Simulation summary

We ran r²SCAN+rVV10 on ordered KBr0.75Cl0.25 [Cmmm, orthorhombic] and found that its mean Bader charge on potassium atoms is 0.84 e, its mean Bader charge on bromine atoms is -0.83 e and its mean Bader charge on chlorine atoms is -0.86 e.
When GaZnRh2Sr2 [Ibam, orthorhombic] is calculated with DFT-r2SCAN, the mean Bader charge on strontium atoms is 1.27 e, the mean Bader charge on rhodium atoms is -1.46 e, the mean Bader charge on zinc atoms is 0.10 e and the mean Bader charge on gallium atoms is 0.28 e.
When ScCa2SrSe4 [P2/m, monoclinic] is calculated with r²SCAN+rVV10, the mean Bader charge on strontium atoms is 1.43 e, the mean Bader charge on calcium atoms is 1.46 e, the mean Bader charge on scandium atoms is 1.68 e and the mean Bader charge on selenium atoms is -1.51 e.
When Al3Ni6Si [P21/m, monoclinic] is calculated with DFT-r2SCAN, the mean Bader charge on nickel atoms is -1.03 e, the mean Bader charge on aluminum atoms is 1.92 e and the mean Bader charge on silicon atoms is 0.40 e.
We ran DFT-r2SCAN on AlFe2Sc6 [Immm, orthorhombic] and found that its mean Bader charge on scandium atoms is 1.14 e, its mean Bader charge on iron atoms is -2.21 e and its mean Bader charge on aluminum atoms is -2.43 e.
When FeTa3 [P21/m, monoclinic] is calculated with DFT-r2SCAN, the mean Bader charge on tantalum atoms is 0.46 e and the mean Bader charge on iron atoms is -1.37 e.
When PtRh3Ca2Si4 [P-4m2, tetragonal] is calculated with DFT-r2SCAN, the mean Bader charge on calcium atoms is 1.41 e, the mean Bader charge on rhodium atoms is -1.28 e, the mean Bader charge on platinum atoms is -1.43 e and the mean Bader charge on silicon atoms is 0.61 e.
We ran DFT-r2SCAN on Ni9SiSb2 [P4/mmm, tetragonal] and found that its mean Bader charge on nickel atoms is -0.12 e, its mean Bader charge on silicon atoms is 0.41 e and its mean Bader charge on antimony atoms is 0.33 e.
When TmRu3B2 [P6/mmm] is calculated with DFT-r2SCAN, the mean Bader charge on thulium atoms is 1.62 e, the mean Bader charge on ruthenium atoms is -0.35 e and the mean Bader charge on boron atoms is -0.29 e.
When SnTl3Rb3O8 [R-3m, rhombohedral] is calculated with DFT-r2SCAN, the mean Bader charge on rubidium atoms is 0.85 e, the mean Bader charge on thallium atoms is 1.54 e, the mean Bader charge on tin atoms is 2.45 e and the mean Bader charge on oxygen atoms is -1.20 e.
When Zn2Hf [P-62m, hexagonal] is calculated with DFT-r2SCAN, the mean Bader charge on hafnium atoms is 1.40 e and the mean Bader charge on zinc atoms is -0.70 e.
We ran DFT-r2SCAN on Pd4Zr3Ge2Si2 [Immm, orthorhombic] and found that its mean Bader charge on zirconium atoms is 1.62 e, its mean Bader charge on palladium atoms is -0.84 e, its mean Bader charge on germanium atoms is -0.93 e and its mean Bader charge on silicon atoms is 0.18 e.
When TcThAsN [P4/nmm, tetragonal] is calculated with DFT-r2SCAN, the mean Bader charge on thorium atoms is 2.35 e, the mean Bader charge on technetium atoms is 0.14 e, the mean Bader charge on arsenic atoms is -0.78 e and the mean Bader charge on nitrogen atoms is -1.71 e.
We ran DFT-r2SCAN on Ir3La6O [Cmc21, orthorhombic] and found that its mean Bader charge on lanthanum atoms is 1.34 e, its mean Bader charge on iridium atoms is -2.21 e and its mean Bader charge on oxygen atoms is -1.42 e.
When Y2Fe17N3 [P63/mmc] is calculated with DFT-r2SCAN, the mean Bader charge on yttrium atoms is 1.79 e, the mean Bader charge on iron atoms is 0.06 e and the mean Bader charge on nitrogen atoms is -1.53 e.
We ran DFT-r2SCAN on ThCr2Si2-type Co2SrP2 and found that its mean Bader charge on strontium atoms is 1.42 e, its mean Bader charge on cobalt atoms is 0.12 e and its mean Bader charge on phosphorus atoms is -0.83 e.
When TaCrCuS4 [Imma, orthorhombic] is calculated with DFT-r2SCAN, the mean Bader charge on copper atoms is 0.59 e, the mean Bader charge on chromium atoms is 1.38 e, the mean Bader charge on tantalum atoms is 2.04 e and the mean Bader charge on sulfur atoms is -1.00 e.
When Zn2AgMgBa2 [Ibam, orthorhombic] is calculated with DFT-r2SCAN, the mean Bader charge on barium atoms is 1.05 e, the mean Bader charge on magnesium atoms is 1.19 e, the mean Bader charge on silver atoms is -0.73 e and the mean Bader charge on zinc atoms is -1.28 e.
When NbGaCaO5 [C2/c, monoclinic] is calculated with DFT-r2SCAN, the mean Bader charge on calcium atoms is 1.65 e, the mean Bader charge on gallium atoms is 1.95 e, the mean Bader charge on niobium atoms is 2.93 e and the mean Bader charge on oxygen atoms is -1.31 e.
We ran DFT-r2SCAN on Pd6ScCa [P4/mmm, tetragonal] and found that its mean Bader charge on calcium atoms is 1.33 e, its mean Bader charge on scandium atoms is 1.67 e and its mean Bader charge on palladium atoms is -0.50 e.
We ran DFT-r2SCAN on Hf6IrAl2 [P-62m] and found that its mean Bader charge on hafnium atoms is 0.90 e, its mean Bader charge on iridium atoms is -2.69 e and its mean Bader charge on aluminum atoms is -1.35 e.
When apatite-type S-FAP is calculated with DFT-r2SCAN, the mean Bader charge on strontium atoms is 1.69 e, the mean Bader charge on phosphorus atoms is 3.86 e, the mean Bader charge on oxygen atoms is -1.60 e and the mean Bader charge on fluorine atoms is -0.86 e.
When BiPtCa [Pnma, orthorhombic] is calculated with DFT-r2SCAN, the mean Bader charge on calcium atoms is 1.42 e, the mean Bader charge on platinum atoms is -1.35 e and the mean Bader charge on bismuth atoms is -0.07 e.
When PbGe2I6 [R-3m, rhombohedral] is calculated with r²SCAN+rVV10, the mean Bader charge on lead atoms is 0.95 e, the mean Bader charge on germanium atoms is 0.76 e and the mean Bader charge on iodine atoms is -0.41 e.